First-principles data

Compound & Space group & Case & Theory & Remark & Result \\
\hline
Al$_3$Nb intermetallic & I4/mmm & off-stoichiometric, +0.2 at.% Al, Strukturbericht D0_22 & r2SCAN + transition-state theory with r2SCAN vibrations & this method missed its lab check on diffusion in compounds; leaves out a mechanism that could be faster; a lower path may exist & activation energy for net-transport (non-tracer) diffusion of Nb in the basal plane at 300 °C 4.62 eV; log10 of the mass-transport (not tracer) diffusion coefficient of Nb in cm²/s at 100 °C in the basal plane -64.3; log10 of the mass-transport (not tracer) diffusion coefficient of Nb in cm²/s at 300 °C in the basal plane -42.5; log10 of the mass-transport (not tracer) diffusion coefficient of Nb in cm²/s at 400 °C in the basal plane -36.4; pre-exponential factor of the net-transport (non-tracer) diffusion coefficient of Nb in the basal plane 0.01 cm²/s; activation volume for net-transport (non-tracer) diffusion of Nb in the basal plane 0.21 atomic volumes \\
NbSi2 & P6222 & stoichiometric crystal & PBEsol + transition-state theory with r2SCAN vibrations & the same calculation in r2SCAN missed its lab check on diffusion in compounds; a lower path may exist & activation energy for net-transport (non-tracer) diffusion of Nb in the basal plane at 300 °C 6.55 eV; log10 of the mass-transport (not tracer) diffusion coefficient of Nb in cm²/s at 100 °C in the basal plane -88.5; log10 of the mass-transport (not tracer) diffusion coefficient of Nb in cm²/s at 300 °C in the basal plane -57.5; log10 of the mass-transport (not tracer) diffusion coefficient of Nb in cm²/s at 400 °C in the basal plane -49.0 \\